* Zn3Mg4O7 (space group C2/m, #12): SevenNet-l3i5 (machine-learned potential) volume per atom 10 Å3/atom